elementary step CH2NCH* + O* → CH2NC* + OH* on Cu(111) / harmonic transition-state theory on RPBE//rev-vdW-DF2 / log10 of the forward reaction rate per site in s⁻¹ at unit coverages and 200 °C: 7.8 / log10 of the forward reaction rate per site in s⁻¹ at unit coverages and 300 °C: 8.8 / log10 of the forward reaction rate per site in s⁻¹ at unit coverages and 400 °C: 9.6 / log10 of the reverse reaction rate per site in s⁻¹ at unit coverages and 300 °C: 1.1
the reaction CH3C(C)C(CH2)CH2* → CH3C(C)C(CH)CH2* + H* on Ru(10-15) / harmonic transition-state theory on RPBE//rev-vdW-DF2 / log10(k1/s⁻¹), forward step, T = 200 °C: 3.1 / log10(k1/s⁻¹), forward step, T = 300 °C: 4.8 / log10(k1/s⁻¹), forward step, T = 400 °C: 6.1 / log10 of the reverse reaction rate per site in s⁻¹ at unit coverages and 300 °C: 5.8
RhCl(CO)2(ads) → RhCl(CO)(ads) + CO(ads) on B-covered Rh(111), initial B coverage 23.8 atoms nm⁻², in-plane cell area 1.01 nm² / harmonic transition-state theory on optB88-vdW//rev-vdW-DF2 (remark: the same calculation in rev-vdW-DF2 missed its lab check on clean surfaces' barriers; the surface itself rearranges; an adsorbed state may be short-lived; it may split as it lands; the layer has a lower arrangement that the search missed; the barrier may be too high, as the path starts above the reactants' lowest state; the layer rearranges into a lower form than its reference; may be too fast, as any rise to the separated fragments isn't counted) / log10(k1/s⁻¹), forward step, T = 200 °C: 5.7 / log10(k1/s⁻¹), forward step, T = 300 °C: 6.9 / log10(k1/s⁻¹), forward step, T = 400 °C: 7.8
the reaction cyclo[CH(SiI3)CHCHCHCH]* → (Cp)* + SiI3* on Si-terminated TaSi2(10-12) / harmonic transition-state theory on rev-vdW-DF2 (remark: this method missed its lab check on barriers) / log10(k1/s⁻¹), forward step, T = 200 °C: 5.5 / log10(k1/s⁻¹), forward step, T = 300 °C: 7.0 / log10(k1/s⁻¹), forward step, T = 400 °C: 8.2 / log10 of the reverse reaction rate per site in s⁻¹ at unit coverages and 300 °C: -0.8 / log10 of the reactive sticking coefficient at 300 °C: -0.6
the reaction SiH2I2* → SiH2I* + I* on Si-terminated tetragonal MoSi2(112) / harmonic transition-state theory on r2SCAN+rVV10//rev-vdW-DF2 (remark: the same calculation in rev-vdW-DF2 missed its lab check on barriers) / log10(k1/s⁻¹), forward step, T = 200 °C: 10.2 / log10(k1/s⁻¹), forward step, T = 300 °C: 10.5 / log10(k1/s⁻¹), forward step, T = 400 °C: 10.8 / log10 of the reverse reaction rate per site in s⁻¹ at unit coverages and 300 °C: -2.4 / log10 of the reactive sticking coefficient at 300 °C: -1.0
reaction Al(N(CH3)2)(iPr-amd)* → Al(iPr-amd)* + N(CH3)2* on Al/Co-terminated CoAl(110), iPr-amd: N,N'-diisopropylacetamidinate / harmonic transition-state theory on RPBE//rev-vdW-DF2 / log10(k1/s⁻¹), forward step, T = 200 °C: 3.8 / log10(k1/s⁻¹), forward step, T = 300 °C: 5.4 / log10(k1/s⁻¹), forward step, T = 400 °C: 6.5 / log10 of the reverse reaction rate per site in s⁻¹ at unit coverages and 300 °C: 5.1
elementary step H2O* + Cl* → HCl* + OH* on Mo(321) / harmonic transition-state theory on RPBE//rev-vdW-DF2 / log10 of the forward reaction rate per site in s⁻¹ at unit coverages and 200 °C: 1.6 / log10 of the forward reaction rate per site in s⁻¹ at unit coverages and 300 °C: 3.4 / log10 of the forward reaction rate per site in s⁻¹ at unit coverages and 400 °C: 4.7 / log10 of the reverse reaction rate per site in s⁻¹ at unit coverages and 300 °C: 12.4
elementary step SiF3* + * → SiF2* + F* on Ir(111) / harmonic transition-state theory on rev-vdW-DF2 (remark: this method missed its lab check on barriers) / log10(k1/s⁻¹), forward step, T = 200 °C: -3.1 / log10(k1/s⁻¹), forward step, T = 300 °C: -0.3 / log10(k1/s⁻¹), forward step, T = 400 °C: 1.7 / log10 of the reverse reaction rate per site in s⁻¹ at unit coverages and 300 °C: 9.3
surface reaction ScCp2Cl(ads) + Al(C2H5)2(ads) → ScCp2(ads) + Al(C2H5)2Cl(ads) on Al/Sc-terminated Al3Sc(111) / harmonic transition-state theory on optB88-vdW//rev-vdW-DF2 (remark: the same calculation in rev-vdW-DF2 missed its lab check on barriers; the path may rise further; only an estimate, as no saddle converged) / log10 of the forward reaction rate per site in s⁻¹ at unit coverages and 200 °C: 5.4 / log10 of the forward reaction rate per site in s⁻¹ at unit coverages and 300 °C: 6.4 / log10 of the forward reaction rate per site in s⁻¹ at unit coverages and 400 °C: 7.1 / log10 of the reverse reaction rate per site in s⁻¹ at unit coverages and 300 °C: 7.5
AlH(CH3)Cl* dissociation to AlH(CH3)* + Cl* on the IrAl(110) surface exposing both Al and Ir / harmonic transition-state theory on optB88-vdW//rev-vdW-DF2 (remark: the same calculation in rev-vdW-DF2 missed its lab check on barriers; a bond is so stretched that an adsorbate may be little more than its pieces) / log10(k1/s⁻¹), forward step, T = 200 °C: 9.5 / log10(k1/s⁻¹), forward step, T = 300 °C: 10.0 / log10(k1/s⁻¹), forward step, T = 400 °C: 10.4 / log10 of the reverse reaction rate per site in s⁻¹ at unit coverages and 300 °C: 11.9
reaction Al(iPr-amd)I* → Al(iPr-amd)* + I* on Al-terminated θ-CuAl2(001), iPr-amd: N,N'-diisopropylacetamidinate / harmonic transition-state theory on optB88-vdW//rev-vdW-DF2 (remark: the same calculation in rev-vdW-DF2 missed its lab check on barriers) / log10(k1/s⁻¹), forward step, T = 200 °C: 8.0 / log10(k1/s⁻¹), forward step, T = 300 °C: 8.8 / log10(k1/s⁻¹), forward step, T = 400 °C: 9.4 / log10 of the reverse reaction rate per site in s⁻¹ at unit coverages and 300 °C: 11.6
reaction Ta(N(CH3)2)5* + H* → Ta(N(CH3)2)4* + HN(CH3)2* on Al-terminated Al3Ta(110) / harmonic transition-state theory on r2SCAN+rVV10//rev-vdW-DF2 (remark: the same calculation in rev-vdW-DF2 missed its lab check on barriers; the saddle is only one stage's, and another may be higher; a lower minimum lies just before the saddle; DFT didn't follow the whole path) / log10 of the forward reaction rate per site in s⁻¹ at unit coverages and 200 °C: 3.6 / log10 of the forward reaction rate per site in s⁻¹ at unit coverages and 300 °C: 5.1 / log10 of the forward reaction rate per site in s⁻¹ at unit coverages and 400 °C: 6.2
CHCHCCHCH* → CHCHC* + C2H2* over Ni-terminated δ-Ni2Si (100) (b < a < c) / harmonic transition-state theory on r2SCAN+rVV10//rev-vdW-DF2 (remark: the same calculation in rev-vdW-DF2 missed its lab check on barriers) / log10(k1/s⁻¹), forward step, T = 200 °C: -0.7 / log10(k1/s⁻¹), forward step, T = 300 °C: 1.7 / log10(k1/s⁻¹), forward step, T = 400 °C: 3.4 / log10 of the reverse reaction rate per site in s⁻¹ at unit coverages and 300 °C: 4.2
splitting of chemisorbed C2H5 into adsorbed C2H4 and a hydrogen adatom on Si-terminated NiSi2(111) / harmonic transition-state theory on RPBE//rev-vdW-DF2 / log10(k1/s⁻¹), forward step, T = 200 °C: -4.2 / log10(k1/s⁻¹), forward step, T = 300 °C: -1.2 / log10(k1/s⁻¹), forward step, T = 400 °C: 1.0 / log10 of the reverse reaction rate per site in s⁻¹ at unit coverages and 300 °C: 4.3
the reaction MoBr2* → MoBr* + Br* on Mo/N-terminated β-Mo2N(001) / harmonic transition-state theory on r2SCAN+rVV10//rev-vdW-DF2 (remark: the same calculation in rev-vdW-DF2 missed its lab check on barriers) / log10(k1/s⁻¹), forward step, T = 200 °C: 9.2 / log10(k1/s⁻¹), forward step, T = 300 °C: 9.8 / log10(k1/s⁻¹), forward step, T = 400 °C: 10.2 / log10 of the reverse reaction rate per site in s⁻¹ at unit coverages and 300 °C: 10.5
CHCHCHCC* → CHCHCH* + C2* on Si-terminated CoSi2(111) / harmonic transition-state theory on optB88-vdW//rev-vdW-DF2 (remark: the same calculation in rev-vdW-DF2 missed its lab check on barriers) / log10(k1/s⁻¹), forward step, T = 200 °C: 1.2 / log10(k1/s⁻¹), forward step, T = 300 °C: 3.3 / log10(k1/s⁻¹), forward step, T = 400 °C: 4.7 / log10 of the reverse reaction rate per site in s⁻¹ at unit coverages and 300 °C: 7.2